Relaxed structures from a DFT study of the reaction MoOCl4* → MoOCl3* + Cl* on Si-terminated tetragonal MoSi2(112) precovered with 6.5 Cl per nm²

They can include metastable forms and reference structures, such as a clean host or a free molecule. Learned potentials proposed many of the starting structures, and made any amorphous part.

A slab (Cl8Mo24Si60), relaxed in rev-vdW-DF2 with the first 48 atoms held:
92
Lattice="12.8556 0 0 -3.222 9.6417 0 0 0 27.5" pbc="T T F"
Si 3.178 3.18 6
Si 9.606 3.18 6
Si -0.039 6.394 6
Si 6.389 6.394 6
Si 3.172 9.608 6
Si 9.6 9.608 6
Si 5.609 2.397 6.673
Si 12.036 2.397 6.673
Si 2.392 5.611 6.673
Si 8.82 5.611 6.673
Si -0.825 8.825 6.673
Si 5.603 8.825 6.673
Mo 1.581 1.583 7.321
Mo 8.009 1.583 7.321
Mo 4.793 4.797 7.321
Mo 11.22 4.797 7.321
Mo 1.576 8.011 7.321
Mo 8.004 8.011 7.321
Si 3.982 0.769 7.968
Si 10.41 0.769 7.968
Si 0.765 3.983 7.968
Si 7.193 3.983 7.968
Si 3.977 7.197 7.968
Si 10.404 7.197 7.968
Si 3.196 3.199 8.641
Si 9.624 3.199 8.641
Si -0.02 6.413 8.641
Si 6.407 6.413 8.641
Si 3.191 9.627 8.641
Si 9.619 9.627 8.641
Mo 5.597 2.385 9.289
Mo 12.024 2.385 9.289
Mo 2.38 5.599 9.289
Mo 8.808 5.599 9.289
Mo -0.836 8.813 9.289
Mo 5.591 8.813 9.289
Si 1.57 1.571 9.937
Si 7.997 1.571 9.937
Si 4.781 4.785 9.937
Si 11.209 4.785 9.937
Si 1.564 7.999 9.937
Si 7.992 7.999 9.937
Si 4 0.787 10.609
Si 10.428 0.787 10.609
Si 0.784 4.001 10.609
Si 7.212 4.001 10.609
Si 3.995 7.215 10.609
Si 10.423 7.215 10.609
Mo 9.609 3.188 11.233
Mo 6.396 6.399 11.248
Mo 3.188 9.605 11.24
Mo 3.192 3.193 11.258
Mo -0.019 6.418 11.318
Mo 9.603 9.606 11.262
Si 5.57 2.415 11.818
Si 2.393 5.621 11.863
Si 8.771 5.649 11.865
Si -0.815 8.805 11.872
Si 5.58 8.809 11.894
Si 12.007 2.376 12.021
Si 8.09 1.557 12.532
Si -1.539 4.721 12.591
Si 1.632 8.054 12.636
Si 1.589 1.614 12.675
Si 4.824 4.763 12.717
Si 7.995 7.962 12.757
Mo 3.996 0.772 13.127
Mo 0.863 4.039 13.149
Mo 7.23 3.974 13.143
Mo 10.414 0.766 13.208
Mo 4.027 7.236 13.17
Mo -2.38 7.259 13.231
Si -3.198 9.605 13.754
Si 3.263 3.058 13.883
Si 6.431 6.269 13.862
Si -0.103 6.26 13.951
Si 6.093 1.945 14.1
Si 9.44 4.911 14.055
Si 2.778 5.414 14.281
Si 2.927 9.229 14.388
Si 9.184 2.618 14.48
Si 5.917 8.582 14.507
Si -0.892 9.107 14.486
Si 11.689 1.463 15.161
Cl 0.011 3.259 15.447
Cl 9.7 6.444 15.609
Cl 0.565 6.52 15.99
Cl 8.629 2.481 16.511
Cl 2.579 9.182 16.467
Cl -1.102 9.327 16.55
Cl 5.922 8.339 16.583
Cl 11.698 0.855 17.117
